crystal & symmetry & system & theory & remark & result \\
\hline
ZrCo2Si2 & I4/mmm & (100) top surface, current in that plane and perpendicular to [010], single crystal with fully diffuse surfaces & r2SCAN + a Boltzmann size-effect model & not checked against measurements; its bulk resistivity comes from a calculation that missed its lab check & thin-film resistivity at 295 K (5 nm thick) 13.8 μΩ cm; thin-film resistivity at 295 K (10 nm thick) 10.8 μΩ cm; thin-film resistivity at 295 K (20 nm thick) 9.14 μΩ cm \\
an O vacancy holding one H in amorphous In-Ga-Zn oxide (In:Ga:Zn = 1:1:2) & - & mean over sites, Fermi level at the conduction band minimum, against ½O2 and ½H2 & HSE06 (relaxed in HSE06) & a learned potential made the glass; not checked against measurements & formation energy (charge +1) 3.23 eV \\
OH-terminated amorphous HfO$_2$ (6.7 OH nm⁻²) & - & full inhibitor layer of imidazole (bound by imidazole + OH* → C3H3N2* + H2O), inhibitor coverage 3.3 nm⁻² (molecules), 1.19 nm² cell & optB88-vdW//r2SCAN+rVV10 & r2SCAN+rVV10 missed its lab check on layers' densities and losses; one patch of a glass that a learned potential made; the full layer is unfavourable at 200 °C and 100 Pa & mean reaction energy per molecule 0.21 eV; reaction energy of putting back the most weakly held molecule 0.42 eV \\
CH$_2$N* dissociation to HCN* + H* on Ni-terminated δ-Ni$_2$Si(100) (cell axes ordered b < a < c) & - & - & harmonic transition-state theory on RPBE//rev-vdW-DF2 & - & log10 of the forward rate constant in s⁻¹ (200 °C) 6.2; log10 of the forward rate constant in s⁻¹ (300 °C) 7.4; log10 of the forward rate constant in s⁻¹ (400 °C) 8.3; log10 of the backward rate constant in s⁻¹ (300 °C, per site at unit coverages) 8.7 \\
cubic zinc-blende AlN with 16.7% of the cations substituted by Sr and 16.7% by Zr & - & unstressed, disorder represented by a single Al$_{32}$Sr$_8$Zr$_8$N$_{48}$ quasirandom cell & DFT-PBEsol & the same calculation in HSE06 missed its lab check & calculated band gap (counting any defect levels) 1.7 eV \\
InGaZnO$_4$ & P2/m & hydrogen–aluminum defect pair (H$_\text{i}$–Al$_\text{Ga}$), row-ordered Ga/Zn, charge state +1 & DFT-r2SCAN & - & Bader charge of In (one atom 3.0 Å from the defect's centre) 1.91 e; Bader charge of Ga (one atom 3.3 Å from the defect's centre) 1.90 e; Bader charge of O (mean over 2 atoms 3.6 Å from the defect's centre) -1.30 e; Bader charge of Zn (mean over 2 atoms 3.9 Å from the defect's centre) 1.33 e; Bader charge of Zn (mean over 2 atoms 4.2 Å from the defect's centre) 1.33 e; Bader charge of O (one atom 5.1 Å from the defect's centre) -1.31 e \\
Sb-doped 3C-SiC (F-43m, 4.5×10²⁰ cm⁻³, 0.926% of Si sites substituted) & - & periodically repeated neutral dopants, lattice constants fixed at the undoped r2SCAN values, no SOC & DFT-r2SCAN & not checked against measurements & band velocity relative to the undoped band's (corrected for the array's band folding, at the Fermi surface) 1; spectral weight kept by the unfolded band (at the Fermi surface) 99 %; share of the band on Sb (at the Fermi surface) 3.2 %; share of the band on the replaced atom before doping (at the Fermi surface) 0.6 % \\
alpha-Al2O3 & R-3c & interstitial F & G0W0@r2SCAN + r2SCAN relaxation energies & a lower state may be missing; an unsure finite-size correction; the carriers may be the host's own; a charge may not be stable; the host's gap may be too narrow; the carriers probably lie mostly on the host's atoms; not converged with the cell's size; not checked against measurements & transition level above valence band (+3/+2) 0.94 eV \\
gas-phase reaction CHFClBr⁻ (weakly bound complex) → CHFCl⁻ + Br & - & - & ωB97M-V//ωB97X-D3(BJ) & not checked against measurements & dissociation energy at 0 K 2.57 eV \\
the reaction Mo((CH3)3CN)2(N(CH3)2)2* → Mo((CH3)3CN)2(CH3NCH2)(N(CH3)2)* + H* on Mo(110) precovered with 3.4 N(CH3)2 per nm² & - & 1.75 nm² cell & rev-vdW-DF2 & the layer rearranges into a higher form than its reference, and a lower one may exist & C-H distance in the transition state (breaking bond) 1.57 Å; magnitude of the transition state's imaginary frequency (rigid slab) 977 cm-1; net Bader charge on the adsorbate in the transition state -1.66 e; zero-point correction to the forward barrier 0.00 eV \\
rutile SnO$_2$ & - & yttrium substitutional on tin (Y$_\text{Sn}$), q = -1 & DFT-HSE06 & - & distance from Y to O (the 2 nearest O) 2.18 Å; stretching force constant between Y and O (the 2 nearest O) 6.4 eV/Å²; distance from Y to O (the 3rd to 6th nearest O) 2.20 Å; stretching force constant between Y and O (the 3rd to 6th nearest O) 5.8 eV/Å² \\
BMe3 adsorbed on bare C54-TiSi2(001) & - & intact molecule, surface coverage 0.64 nm^-2 & r2SCAN+rVV10 & the thin slab distorts; the surface is metastable, as it has a lower form; a bond of the surface opens & net Bader charge on the adsorbate -0.54 e; work function change on adsorption -0.13 eV \\
monoclinic (P21/c) Hf0.5Zr0.5O2 with Sn on 6.25% of the cation sites and uncompensated vacancies on 3.12% of the O sites & - & stress-free, one quasi-random Hf15Zr15Sn2O62 cell & DFT (LDA) & not checked against measurements & energy relative to the polar Pca21 phase -24.6 meV per formula unit \\
(Mg, Nb)-codoped w-GaN with Mg on 33.3% and Nb on 16.7% of cation sites & - & zero external stress, single Ga$_{24}$Mg$_{16}$Nb$_8$N$_{48}$ SQS cell, concerted ferroelectric switching via layered hexagonal geometry & HSE06 on r2SCAN+rVV10 geometries & - & calculated band gap (at the transition state) 2.2 eV \\
silicon (001) (clean, 2x1 reconstruction) & - & band of the Ge-Si stretch of SiH2 bonded to Ge and Si (mixed with the rock of SiH2 bonded to Ge and Si; rock of SiH3 bonded to Si; 2 modes per cell) at the reacting site after the step Si2H6(g) → Si2H5* + H* (at neighbouring atoms of two dimers in one row (bare Si and bare Ge)), 2.4 nm² supercell & r2SCAN+rVV10 & the product may have lower forms & mean length of the stretching bonds 2.375 Å; Cartesian force constant between the bond's two atoms (along the bond) 8.3 eV/Å²; share of the named motion in the band 36 % \\
ruthenium impurity at the CSL Σ5 (210)[001] symmetric tilt boundary in fcc iridium & - & A = 0.83 nm² per solute & DFT-r2SCAN & not checked against measurements; the fracture surfaces are metastable & free-surface segregation energy from a substitutional site in bulk Ir (negative if bound) (solute at its most stable site on either fracture surface) -0.04 eV \\
CuAu-I ordered In$_{0.5}$Ga$_{0.5}$As & - & gallium-on-arsenic antisite defect (Ga$_\text{As}$), ordered alloy, ground-state structure in each charge state & DFT-HSE06 & not checked against measurements & transition level above valence band (0/-1) 0.58 eV; pressure coefficient of the transition level's height above the valence band (0/-1) 14 meV/GPa; pressure coefficient of the transition level's depth below the conduction band (0/-1) 90 meV/GPa \\
a-InZnO (In:Zn = 1:5) & - & O atom (bonded to 1 In and 3 Zn; 3.46 Å from the defect) at an O vacancy holding one H (charge +1; as H on metal; the missing O was bonded to 4 Zn; nearest metals Zn at 2.0 Å, Zn at 2.1 Å, Zn at 2.2 Å, Zn at 2.6 Å and Zn at 3.6 Å) & DFT-r2SCAN & not checked against measurements; a learned potential made the glass; includes a lasting rearrangement of the glass; without the cell's charged background, about 0.2 eV higher per unit of positive charge; with the core hole its sign may differ & initial-state O 1s binding-energy shift (relative to its element's mean in the defect-free film) -0.41 eV; initial-state O 1s binding-energy shift (relative to the same atom without the defect) 0.14 eV \\
cyclo[C(CH$_3$)(SiH$_3$)CHCHCHCH]* → MeCp* + SiH$_3$* on Si-terminated PtSi(011) (b < a < c) & - & - & rev-vdW-DF2 & this method missed its lab check & activation barrier from the adsorbed reactant 1.20 eV; energy of the transition state relative to the gas-phase reactant -0.60 eV \\
EtSH adsorbed on bare α-quartz SiO2(0001), closed by siloxane bridges & - & intact molecule, surface coverage 0.70 nm^-2 & RPBE-D3//r2SCAN+rVV10 & not checked against measurements & adsorption energy (negative if bound) -0.33 eV \\
gaseous 1-isopropylcyclopentadiene (iPrCpH) & - & C atom (bonded to 3 H and C; one of 2 alike), one molecule in free space & r2SCAN+rVV10 & - & bond length C-H 1.09 Å; bond length C-C 1.52 Å \\
the aqueous cleavage of the Si-N bond of Si(NHSiH3)F2-NHSiH3 (a cluster model of silicon nitride) by water (helped by H3PO4) & - & 3 further explicit waters, etchant at 1 mol/L, associative path & LC-ωPBE-D3(BJ)/SMD//B3LYP-D4 & this method missed its lab check; the change with temperature is unreliable; ωB97M-V's Si-N barriers are far below those from measured etch rates & log10 of the Eyring rate per bond in s⁻¹ (80 °C, 1 mol/L of etchant) 2.6; log10 of the Eyring rate per bond in s⁻¹ (160 °C, 1 mol/L of etchant) 4.6 \\
clean TiN(100) surface & - & reaction HfI4 → HfI3* + I*, 1.16 nm² surface unit cell & r2SCAN+rVV10 & this method missed its lab check on barriers & activation barrier (from the adsorbed state) 1.03 eV; transition-state energy (relative to the separated reactants) -2.89 eV \\
gas-phase reaction Te(NHtBu)2 → Te(NH2)(NHtBu) + Me2C=CH2 & - & - & CCSD(T)//PBE0-D3(BJ) & not checked against measurements & reaction enthalpy at 298 K 72.8 kJ/mol \\